DLPNO-CCSD(T)/CBS//B3LYP-D4 plus ωB97M-V/SMD solvation gives the aqueous cleavage of the Si-Ge bond of SiH2(GeH3)-GeH3 (a cluster model of SiGe) by OH⁻ (no further explicit waters, etchant at 1 mol/L, associative path) (remark: this method missed its lab check; the change with temperature is unreliable; with so few waters the barrier may be far off; ωB97M-V's barriers for Ge and SiGe are far above those from measured etch rates) a log10 of the pseudo-first-order Eyring rate constant per bond in s⁻¹ at 80 °C and 1 mol/L etchant of 7.2. PBEsol on r²SCAN geometries gives an extra titanium atom in fluorosilicate glass (SiOF) with F content of 7% (charge state +3, EF at midgap, averaged over the lowest-energy site of each cell) (remark: not checked against measurements; the glass is a bond-switching model) an incorporation energy with respect to bulk Ti of 4.74 eV and a solution energy relative to a free Ti atom of -1.08 eV. r²SCAN ΔSCF on r²SCAN+rVV10 geometries gives a C atom (in CF; bonded to F, and to 4 W of the surface) of reacted CF3 (split into CF (on W) and 2 × F (on W)) on adsorbate-free W (110) facet (surface coverage 0.88 nm⁻²) (remark: its lab check passed, but had no case like this; other products may be lower) a C 1s BE (vs. EF, one-point calibration to experiment) of 284.52 eV. HSE gives the Al_Hf-Ti_Hf complex in o-HfO2 in Pca21, #29 (most stable configuration of each charge state) (remark: the pair may not be bound; the supercell may bias an open shell's anisotropy; not checked against measurements) a hydrostatic strain-induced shift in formation energy for charge state q = -2 at ΔV/V = -1.5%, with EF at the valence band maximum of -16 meV, a hydrostatic strain-induced shift in formation energy for charge state q = -2 at ΔV/V = +1.5%, with EF at the valence band maximum of -3 meV, a change in defect formation energy at +2% biaxial strain in the (001) plane for charge state -2, with the Fermi level at the VBM of -142 meV, a ΔEf (q = -2, EF = E_VBM) at -1% strain under uniaxial stress along [100] of 8 meV and a ΔEf (q = -2, EF = E_VBM) at +1% strain under uniaxial stress along [100] of -33 meV. rev-vdW-DF2//r²SCAN+rVV10 predicts that the reaction N-H* + SiH3(NiPr2) → N-SiH3* + HNiPr2 (first ligand exchange) on NH2/H-terminated GaN(10-10) (one NH2 per surface Ga, one H per surface N) (calculated in a cell of 0.99 square nanometers) (remark: r2SCAN+rVV10 missed its lab check on barriers; a higher saddle may lie on the way) has an Ea (from the adsorbed state) of 0.98 eV, a transition-state energy relative to the separated reactants of 0.45 eV, a reverse barrier height measured from the adsorbed product state of 0.80 eV and an effective barrier with desorption included (largest climb from any state to a later one along the reaction path) of 0.98 eV. r²SCAN on r²SCAN+rVV10 geometries gives the reaction Si-N + HCl → Si-Cl + H-N of one molecule with one Si-N bond in amorphous-phase Hf2Si2O5N2 (one representative 1.7 Å bond, attacked Si coordinated by 2 O and 2 N, leaving N by 3 Si at 122° and 123° to that bond) (remark: the same calculation in r2SCAN+rVV10 missed its lab check on reaction energies; a learned potential made the glass; other bonds change too; the search is unsure in glasses with a metal; the molecule splits at another bond first) an energy change on reaction, starting from the free gas and the gas-free glass (negative when favoured) of 3.18 eV. binary-encounter-Bethe (BEB) theory on G0W0 levels//ωB97X-D3(BJ) gives gaseous Hf(NH2)3(NMe2) (name: triamido(dimethylamido)hafnium) (remark: not checked against measurements) an electron-impact total ionization cross section (TICS) at 10 eV of 0.628 Å², an electron-impact total ionization cross section (TICS) at 12 eV of 1.92 Å², an electron-impact total ionization cross section (TICS) at 15 eV of 4.48 Å², an electron-impact total ionization cross section (TICS) at 20 eV of 9.48 Å², an electron-impact total ionization cross section (TICS) at 30 eV of 16.2 Å² and an electron-impact total ionization cross section (TICS) at 50 eV of 21.7 Å². r²SCAN+rVV10 on r²SCAN geometries predicts that the recoil ejection of GaCl from the surface of HCl-modified a-InGaZnO4 (7.7 HCl per nm² added to the bare surface) (kick along the outward normal to the group GaCl as a whole with ligands that it shared with its neighbours, which has 3 Ga-O, 1 Ga-Cl and 1 Cl-Zn bonds to the surface and whose Ga lies 4.11 Å below the highest atom, 1.16 nm² cell at 0 K) (remark: not checked against measurements; a learned potential made the glass) has an E_removal (neutral GaCl to infinite separation, unrelaxed) of 9.14 eV.